Computed values

Compound & Functional & Remark & Result \\
\hline
the reaction AlH(CH3)Cl* → AlHCl* + CH3* on Al/Ni-terminated NiAl(110) & rev-vdW-DF2 & - & Al-C bond length in the transition state (breaking bond) 2.96 Å; imaginary frequency of the transition state (magnitude, rigid slab) 95 cm^-1; net QTAIM charge on the adsorbate in the transition state -0.14 e; ZPE correction to E$_{a}$,fwd -0.03 eV \\
the reaction Al(MeCp)(CH3)* → Al(CH3)* + (MeCp)* on Al/Sc-terminated Al3Sc(111) & rev-vdW-DF2 & the saddle has no imaginary mode on a rigid slab & Al-C bond length in the transition state (breaking bond) 2.27 Å; net QTAIM charge on the adsorbate in the transition state -0.37 e; ZPE correction to E$_{a}$,fwd 0.00 eV \\